Calculated properties

We ran ωB97M-V//r²SCAN+rVV10 on the reaction LiI* → Li vacancy + LiI(g) at a top Li atom (originally bonded to 5 F) on (100) surface of LiF (1.18 nm² cell) (remark: not checked against measurements) and found that its energy required for desorption of the etch product is 3.14 eV.

When a single Ir adatom on Mo(211) is calculated with GGA-PBEsol (remark: the same calculation in r2SCAN+rVV10 missed its lab check on metal adatoms), the atomic adsorption energy with respect to the isolated atom (negative means binding) is -8.399 eV.

We ran GGA-PBEsol on the band of the Ge-H stretch of GeH bonded to three Ge (one mode per cell) at the reacting site after the step Ge-H* + HfCl4 → Ge-HfCl3* + HCl on H-saturated Ge(100)-2×1 (two H per dimer, one on each Ge) (1.3 nm² cell) (remark: the product may have lower forms) and found that its mean bond length ⟨r⟩ of the stretching bonds is 1.554 angstrom.

We ran r²SCAN on Sn diffusion via vacancies in Ta<sub>2</sub>N [P-31m] (on Ta's site, paired with a vacancy of Ta) (remark: not checked against measurements; the host rearranges differently round the pair and the lone vacancy) and found that its solute–vacancy binding energy (positive = attractive) is 0.80 eV.

We ran r²SCAN+rVV10 on free-standing rs-GaN(110) (bulk space group Fm-3m, thickness of 16 cation layers) (bare) (remark: this method missed its lab check) and found that its percent change in the distance between cation planes 1 and 2 with respect to the bulk (counting inward from each surface and averaging the two) is -0.1 %, its percent change in the distance between cation planes 2 and 3 with respect to the bulk (counting inward from each surface and averaging the two) is 13.7 %, its percent change in the distance between cation planes 3 and 4 with respect to the bulk (counting inward from each surface and averaging the two) is 18.8 %, its percent change in the distance between cation planes 4 and 5 with respect to the bulk (counting inward from each surface and averaging the two) is -7.8 %, its percent change in the distance between cation planes 5 and 6 with respect to the bulk (counting inward from each surface and averaging the two) is 4.0 % and its percent change in the distance between cation planes 6 and 7 with respect to the bulk (counting inward from each surface and averaging the two) is -2.3 %.

When gaseous Si(NH2)3(cyclo[C(CH3)CHCHCHCH]) is calculated with ωB97X-D3(BJ), the permanent dipole moment is 1.09 D.

We ran rev-vdW-DF2 on the reaction RhCp(CO)2(g) + 1/2 chd(g) → Rh(s) + 1/2 C6H6(g) + CpH(g) + 2 CO(g) (chd: 1,3-cyclohexadiene) (remark: this method missed its lab check, putting depositions too far uphill) and found that its reaction energy from total electronic energies is 1.25 eV, its reaction Gibbs energy at 200 °C with all gaseous species at partial pressures of 1 bar is -0.21 eV, its reaction Gibbs energy at 300 °C with all gaseous species at partial pressures of 1 bar is -0.49 eV and its reaction Gibbs energy at 400 °C with all gaseous species at partial pressures of 1 bar is -0.76 eV.

When the reaction Zr(N(CH3)2)4* → Zr(CH3NCH2)(N(CH3)2)3* + H* on Si-terminated ZrSi2(021) (axes c < a < b) is calculated with RPBE//rev-vdW-DF2, the transition-state energy relative to the gas-phase reactant is 1.69 eV.

When wurtzite AlN with Sc on 8.33% of the cation sites ((0001) film at +3% biaxial strain, one quasi-random Al44Sc4N48 cell, uniform polarization reversal through the layered hexagonal structure) is calculated with GGA-PBEsol (remark: not checked against measurements), the barrier height for polarization switching is 136.8 meV per formula unit and the energy difference between the reversed and initial states at fixed dopant positions is 0.0 meV per formula unit.

When Sr<sub>2</sub>LiGe<sub>3</sub> [Pnnm] (r2SCAN structure, axes c < a < b) is calculated with PBEsol + Boltzmann transport with a constant relaxation time (remark: the same calculation in r2SCAN missed its lab check on Hall coefficients for a constant mean free path; so anisotropic that a polycrystal's value can lie far from the mean; numerically unsure, as it hardly conducts in one direction), the initial slope dρ_H/dB of the ordinary Hall resistivity for B ∥ a at 295 K (negative if electron-like) is 8.28 ×10⁻¹⁰ m³/C, the ordinary low-field Hall coefficient R<sub>H</sub> for B ∥ b at 295 K (negative for electrons) is 16.3 ×10⁻¹⁰ m³/C, the initial slope dρ_H/dB of the ordinary Hall resistivity at 295 K for B ∥ c (negative if electron-like) is 19.7 ×10⁻¹⁰ m³/C and the ordinary ⟨R<sub>H</sub>⟩ (295 K, B → 0, orientation average) is 14.8 ×10⁻¹⁰ m³/C.

When the reaction SiCl2OCH(CH2N(CH3)2)(CH3)* → dmap* + SiCl2* on Ni/Si-terminated NiSi(111) (dmap: 1-dimethylamino-2-propoxide) is calculated with optB88-vdW//rev-vdW-DF2 (remark: not checked against measurements), the reaction energy for separately adsorbed reactants and products is -0.30 eV.

When Hg at the Σ9 symmetric tilt grain boundary with [1-10] tilt axis and (221) habit plane in fcc Al (one solute atom per 0.96 nm²) is calculated with GGA-PBEsol (remark: only its sign in r2SCAN was checked against measurements), the Rice-Wang ΔW<sub>sep</sub> per solute, most favorable free-surface site on either side of the fracture (< 0 embrittling) is -0.51 eV.

We ran harmonic transition-state theory on optB88-vdW//rev-vdW-DF2 on surface decomposition of AlHBr<sub>2</sub>* to AlBr<sub>2</sub>* + H* on the Al termination of Al<sub>3</sub>Ta(110) (remark: the same calculation in rev-vdW-DF2 missed its lab check on barriers) and found that its 200 °C forward rate constant, log10(k/s⁻¹) is 6.3, its 300 °C forward rate constant, log10(k/s⁻¹) is 7.6, its 400 °C forward rate constant, log10(k/s⁻¹) is 8.6 and its base-10 logarithm of the reactive sticking coefficient at 300 °C is 0.0.

When a Na-on-C substitution (Na<sub>C</sub>) in β-SiC (charge +3, Na relaxed off the site, no free-carrier scattering, 1e20 defects/cm³) is calculated with r²SCAN + T-matrix and Boltzmann transport (remark: this method missed its lab check on dopants that give free carriers; the defect's scattering is probably a little low; rough, as an atom is too loosely held to be harmonic), the phonon thermal conductivity at 300 K with defect-induced force-constant changes but no mass difference is 139 W/(m K).

When the decomposition of SiH<sub>3</sub>CH<sub>3</sub>* to SiH<sub>2</sub>CH<sub>3</sub>* + H* over silicon-terminated tetragonal MoSi<sub>2</sub>(112) with preadsorbed fluorine (14.5 atoms/nm²) (1.24 nm² cell) is calculated with optB88-vdW//rev-vdW-DF2 (remark: the same calculation in rev-vdW-DF2 missed its lab check on clean surfaces' barriers; the layer has a lower arrangement that the search missed; the surface itself rearranges; the layer rearranges into a higher form than its reference, and a lower one may exist; may include a further rebuilding of the surface; it binds differently on the clean surface), the difference in gas-referenced transition-state energy between the covered and clean surfaces (covered − clean) is 0.41 eV.

We ran scalar-relativistic r²SCAN on a single gas-phase pair of neutral As and Pt atoms (lowest electronic state found, head-on collision, by centre-of-mass energy) (remark: not checked against measurements; lacks spin-orbit coupling, which matters here) and found that its minimum approach distance at an energy of 1 eV is 1.726 angstrom, its minimum approach distance at an energy of 3 eV is 1.674 angstrom, its minimum approach distance at an energy of 10 eV is 1.554 angstrom, its minimum approach distance at an energy of 30 eV is 1.380 angstrom and its minimum approach distance at an energy of 100 eV is 1.147 angstrom.

When wurtzite-type GaN with scandium substituted on 37.5% of the cation sites (stress-free, one quasi-random Ga30Sc18N48 cell, uniform polarization reversal through the layered hexagonal structure) is calculated with HSE06 on r²SCAN+rVV10 geometries, the calculated band gap (at the transition state) is 2.83 eV.

We ran r²SCAN+rVV10 on a free-standing (111) film of 5 cation layers cut from polar orthorhombic (Pca21) HfO2 (polar axis c, with 1 × (Cl⁻ added on the positive face and H⁺ added on the negative face) per 45 Å² cell) (remark: not checked against measurements) and found that its surface stress component parallel to the 7.11 Å lattice vector (positive = tensile) is 4.81 N/m, its surface stress perpendicular to the 7.11 Å cell edge (tensile positive) is 2.76 N/m and its magnitude of the surface shear stress along the 7.11 Å cell edge is 0.09 N/m.

When the aqueous cleavage of the Ge-Ge bond of GeH2(GeH3)-GeH3 (a cluster model of germanium) by F⁻ with NH4⁺ (3 further explicit waters, etchant at 1 mol/L, its parts already together, direct path with no adduct) is calculated with PBE0-D3(BJ)/SMD//B3LYP-D4 (remark: this method missed its lab check; ωB97M-V's barriers for Ge and SiGe are far above those from measured etch rates), the overall free-energy barrier ΔG‡ (25 °C, largest climb from the reactants or any earlier minimum) is 157.8 kJ mol⁻¹ and the decadic logarithm of the Eyring–Polanyi rate per bond in s⁻¹ at 25 °C with the pre-formed etchant complex at 1 mol dm⁻³ is -14.8.

When a C atom (in C6H17HfN2O2; bonded to 3 H and N; one of 2 alike) of the adsorbed product of the step O-Hf(NEtMe)3* + H2O2 → O-Hf(NEtMe)2(OOH)* + HNEtMe (earlier: Hf(NEtMe)4 binds at O-H and loses NEtMe as HNEtMe) on α-cristobalite SiO<sub>2</sub>(101) with 4.9 Q³ silanols/nm² (coverage 0.61 per nm²) is calculated with PBEsol ΔSCF on r²SCAN+rVV10 geometries (remark: not checked against measurements; the product may have lower forms), the C 1s core-level shift relative to C bonded to 3 H and one N in gas-phase Hf(NEtMe)4 is -0.11 eV.

When SiGe (F-43m) with Ga on 3.7% of the Si sites (8.7×10²⁰ cm⁻³) (ordered alloy, periodic array of neutral dopants, at the undoped r2SCAN lattice) is calculated with r²SCAN (remark: not checked against measurements), the mean linear strain ε<sub>lin</sub> if the fixed-cell constraint were released is 0.079 %, the ratio of linear lattice strain to dopant concentration, ε/N is 0.91 Å³ and the calculated strain-induced band-gap shift (dopant lattice strain only) is 0.004 eV.

We ran r²SCAN+rVV10 on one H2 molecule in amorphous SiOCN with 11% H (modelled as Si40O40N18C10H14) (at one cell's lowest site, centred 2.33 Å from the nearest atom of the undisturbed glass, closest contact H to H 2.34 Å, at rest) (remark: the glass is a bond-switching model) and found that its Bader charge q<sub>mol</sub> of the molecule is 0.00 e, its molecular bond distance d<sub>mol</sub> is 0.748 angstrom, its largest single-atom displacement of the glass network is 0.03 angstrom and its energy cost of deforming the glass is 0.00 eV.

When trisilylamine adsorbed on bare Si(100), with buckled dimers (p(2×2)) (coverage 0.85 per nm², reacted: split into Si3NH8 (on Si) and H (on Si), 1 Si-H bond opened) is calculated with ωB97M-V//r²SCAN+rVV10 (remark: the same calculation in r2SCAN+rVV10 missed its lab check; other products may be lower), the reactive adsorption energy E<sub>ads</sub> vs. gas-phase adsorbate (more negative = stronger binding) is -2.91 eV.

When fluorine atom adsorbed on the clean (110) facet of IrO<sub>2</sub> (coverage 0.83 per nm²) is calculated with RPBE (remark: the same calculation in r2SCAN+rVV10 missed its lab check; the thin slab distorts), the adsorption energy (negative if bound) is -3.89 eV and the adsorption energy using one-half the total energy of free F<sub>2</sub> as the zero is -2.91 eV.

When fragmentation of a free PCl molecule into the P⁻ anion and atomic chlorine upon electron capture is calculated with r²SCAN-D4//ωB97X-D3(BJ) (remark: not checked against measurements), the thermodynamic threshold (T = 0 K) is 2.74 eV.

When hydrolysis of the Si–N bond in the silicon nitride cluster model Si(NH<sub>2</sub>)F<sub>2</sub>-NHSiH<sub>3</sub> by water in aqueous solution (3 further explicit waters, in pure water, associative path) is calculated with ωB97M-V/C-PCM//B3LYP-D4 (remark: this method missed its lab check), the reactant-complex free energy at 25 °C, referenced to the free reactants is 22.7 kJ mol⁻¹, the ΔG<sub>TS1</sub> relative to the sum of the isolated reactants (Si–O bond making, T = 25 °C) is 41.9 kJ mol⁻¹, the Gibbs free energy at 25 °C of adduct intermediate Int1 referenced to the infinitely separated reactants is 25.9 kJ mol⁻¹, the Gibbs free energy of the second transition state (H transfer) relative to the separated reactants at 25 °C is 46.5 kJ mol⁻¹, the free energy of intermediate 2 (an adduct) with respect to the isolated reactants at 25 °C is 43.6 kJ mol⁻¹ and the free energy of adduct intermediate IM3 with respect to the isolated reactants at 25 °C is -31.4 kJ mol⁻¹.

We ran scalar-relativistic Hartree-Fock on an isolated pair of neutral Cr and Zn atoms (lowest electronic state found, relative to the separate atoms) (remark: not checked against measurements) and found that its interaction energy at a separation of 0.25 Å is 7780.5 eV, its interaction energy at a separation of 0.3 Å is 5036.2 eV, its interaction energy at a separation of 0.35 Å is 3444.5 eV, its interaction energy at a separation of 0.4 Å is 2449.0 eV, its interaction energy at a separation of 0.45 Å is 1689.9 eV and its interaction energy at a separation of 0.5 Å is 1186.7 eV.

We ran r²SCAN on an O atom (bonded to 1 Ga and 3 Zn; 3.59 Å from the defect) at interstitial H (charge -1; as H on metal; nearest metals Ga at 1.6 Å, In at 2.2 Å, Zn at 2.5 Å, In at 3.4 Å and Ga at 3.5 Å) in In-Ga-Zn oxide (amorphous, 1:1:4 metal atomic ratio) (remark: such values missed their lab check; a learned potential made the glass; usually not the lowest form at this charge; includes a lasting rearrangement of the glass; the sign means little, as η is near 1) and found that its ¹⁷O C_Q is -1.39 MHz and its EFG tensor asymmetry is 0.97.

We ran r²SCAN-D4//ωB97X-D3(BJ) on the gas-phase ion-pair formation e⁻ + Al(SH) → Al⁺ + SH⁻ + e⁻ (remark: not checked against measurements) and found that its thermodynamic threshold (T = 0 K) is 7.76 eV.

When scission of surface-bound Ti(HI)(NH) into surface-bound Ti(NH) and HI on the N/Ti termination of TiN(100) is calculated with RPBE//rev-vdW-DF2 (remark: the top lies below the separated reactants or products), the activation energy from the adsorbed reactant is 0.49 eV.

We ran PBE0-D3(BJ)//ωB97X-D3(BJ) on the gas-phase electron-impact dissociative ionization SiCl<sub>2</sub>Br<sub>2</sub> + e⁻ → Br⁺ + SiCl<sub>2</sub>Br + 2e⁻ (remark: not checked against measurements) and found that its thermodynamic threshold (T = 0 K) is 15.53 eV.

When an O atom (bonded to 1 Ga and 2 Zn; 3.45 Å from the defect) at an O vacancy (charge +2; the missing O was bonded to 1 Ga and 2 Zn; nearest metals Zn at 2.3 Å, Ga at 2.3 Å, Ga at 3.0 Å, Zn at 3.2 Å and Ga at 3.8 Å) in amorphous InGaZnO4 of low density (5.53 g/cm³) is calculated with HSE06 on r²SCAN geometries (remark: such values missed their lab check; a learned potential made the glass; includes a lasting rearrangement of the glass; the sign means little, as η is near 1), the ¹⁷O C_Q is -5.57 MHz.